Simulation summary

* Ca4GeAs (space group P4/mmm), same cell size and shape as Ca4SnAs: HSE06 hybrid DFT theoretical VBM–CBM gap 0.00 eV
* MnFeInGa (space group Pmmm): DFT (PBEsol) theoretical VBM–CBM gap 0.00 eV
* Y2AlN3 (space group Immm), ε_biax = +1.6% in the (010) plane: optB86b-vdW theoretical VBM–CBM gap 0.62 eV
* Pt6In2N (space group Fm-3m): HSE06 hybrid DFT theoretical VBM–CBM gap 0.00 eV
* calomel (HgCl): HSE06+D3 theoretical VBM–CBM gap 3.70 eV [experimental value: band gap 3.5 eV]
* Y2Se3 (space group C2/m): WC theoretical VBM–CBM gap 1.18 eV
* CaMgSe2 (space group R-3m), on the lattice of CaMgS2: ωB97X theoretical VBM–CBM gap 7.51 eV
* BaSO3 (space group P21/m): HLE16 theoretical VBM–CBM gap 5.49 eV
* HfO2 (space group Pa-3): HISS theoretical VBM–CBM gap 6.45 eV [experimental value: HfO2 (phase not stated): band gap 5.68 eV (approximate value)]
* MgCdZnWO6 (space group R3): r2SCAN+D3(BJ)-ATM theoretical VBM–CBM gap 3.16 eV
* K2CdSnS4 (space group C2): HSE06 hybrid DFT theoretical VBM–CBM gap 3.02 eV [experimental value: K2CdSnS4 (monoclinic): band gap 2.2 eV]
* Al4NAs3 (space group Pmm2): HSE03 theoretical VBM–CBM gap 0.00 eV
* LiH (space group R3m): HSE06 hybrid DFT theoretical VBM–CBM gap 4.18 eV
* MgYAu2Cd2 (space group P-3m1), ε_biax = +1% in the (0001) plane: HSE06 hybrid DFT theoretical VBM–CBM gap 0.00 eV
* YAl2GaN4 (space group Pm): HSE06 hybrid DFT theoretical VBM–CBM gap 3.38 eV
* GaAlB2N4 (space group Pm), +3% biaxial strain in the (010) plane, other dimensions held: HSE06 hybrid DFT theoretical VBM–CBM gap 4.88 eV
* SbGa2B2P5 (space group R3m), 1.5 GPa: HSE12s+SOC theoretical VBM–CBM gap 0.00 eV
* Ba2Ca6ZnAg3 (space group I4mm): HSE06 hybrid DFT theoretical VBM–CBM gap 0.00 eV
* InGaSSe (space group P63mc), +0.75% shear strain between [1-100] and [0001]: HSE06+D3 theoretical VBM–CBM gap 1.65 eV
* Ga3Al2N4Sb (space group R3m): r2SCAN meta-GGA theoretical VBM–CBM gap 0.00 eV
* AlGa (space group Cm): HSE06 hybrid DFT theoretical VBM–CBM gap 0.00 eV
* ZrPtZn2 (space group Cmcm): HSE06 hybrid DFT theoretical VBM–CBM gap 0.00 eV
* wurtzite ZnS, under uniaxial strain of -2.4% in the [11-20] direction: HSE06 hybrid DFT theoretical VBM–CBM gap 3.23 eV [experimental value: unstrained ZnS (2H, P63mc): band gap 3.91 eV (2 K, gap at Gamma)]
* BeCdO2 (space group I-42d): WC theoretical VBM–CBM gap 1.42 eV